Simulation summary

Formula & Symmetry & Case & Theory & Remark & Net spin moment of the cell [μB] \\
\hline
Zr$_3$Fe & #123 & $\mathrm{Zn_{Fe}}$, 1/8 substitution & PBEsol & doubtful & 4.339 \\